1. In2Au2Sn (P-3m1), (10-11) slab, 10.1 Å thick film: PBEsol D(E) averaged from about 0.2 eV below to about 0.2 eV above E_F 0.413 states/eV per atom
2. Rh3Al4 (R-3m), (0001) slab, 20.2 Å thick film: HSE06 D(E) averaged from about 0.2 eV below to about 0.2 eV above E_F 0.380 states/eV per atom
3. Mg4Ir2GeSi (P-6m2), (11-20) slab, 10.5 Å thick film: MS0 D(E) averaged from about 0.2 eV below to about 0.2 eV above E_F 0.436 states/eV per atom
4. CaFe2Si2 (I4/mmm), (101) slab, 7.2 Å thick film: r2SCAN D(E) averaged from about 0.2 eV below to about 0.2 eV above E_F 0.396 states/eV per atom, DOS spin polarization near E_F 15.40 %, max. atomic spin moment m_s 2.321 μ_B
5. MgPtAs (F-43m), (110) surface, 6.4 Å film: PBEsol (remark: doubtful) D(E) averaged from about 0.2 eV below to about 0.2 eV above E_F 0.441 states/eV per atom
6. ScNi2B2C, thin (100)-oriented layer, thickness: approx. 8 Å, indexing: ordered cell: WC D(E) averaged from about 0.2 eV below to about 0.2 eV above E_F 0.570 states/eV per atom
7. Ba3Ag4Sn2 (C2/m), (010) slab, 4.8 Å thick film: r2SCAN D(E) averaged from about 0.2 eV below to about 0.2 eV above E_F 0.572 states/eV per atom
8. Zr4AgZn (P4/mmm), (110) surface, 9.2 Å film: r2SCAN+SOC D(E) averaged from about 0.2 eV below to about 0.2 eV above E_F 1.095 states/eV per atom